Calculated properties

K₂TiBr₄Cl₂ (space group I4/mmm, No. 139) by PET-OMat-S (machine-learned potential) → enthalpy of formation -1.72 eV atom⁻¹
Al₃GaSi₂O₁₀ (space group Pnn2, No. 34) by r²SCAN+rVV10 → enthalpy of formation -3.05 eV atom⁻¹
In₂AlP₂As (space group P3̄m1, No. 164) by DFT-LDA (remark: doubtful: it includes the strain energy of another functional's geometry) → enthalpy of formation -0.14 eV atom⁻¹
Sb₄O₇ (space group P1̄, No. 2) by r²SCAN+D3(BJ)-ATM → enthalpy of formation -1.44 eV atom⁻¹
gold copper gallium telluride AuCuGa₂Te₄ (space group I4̄2m, No. 121) by DFT (r2SCAN) → enthalpy of formation -0.29 eV atom⁻¹
Hf-Zn compound HfZn₃ (space group P6₃/mmc, No. 194) by DFT (r2SCAN) → enthalpy of formation -0.23 eV atom⁻¹
Au-In-Sn compound AuInSn (space group P4/nmm, No. 129) by DFT (PBEsol) → enthalpy of formation -0.13 eV atom⁻¹
MgAcSiBr (space group R3̄m, No. 166) by vdW-DF2 → enthalpy of formation -1.12 eV atom⁻¹
Hf-Pt compound HfPt₅ (space group Cmmm, No. 65) by DFT (PBEsol) → enthalpy of formation -0.74 eV atom⁻¹
ordered NiAl₀.₅Ga₀.₅ (space group P4/mmm, No. 123) by DFT-LDA → enthalpy of formation -0.58 eV atom⁻¹
Li₃H₃N₂ (space group Pm, No. 6) by DFT (r2SCAN) → enthalpy of formation -0.55 eV atom⁻¹
LaAu2GeSi (space group I4mm) by DFT (PBEsol) → enthalpy of formation -0.69 eV atom⁻¹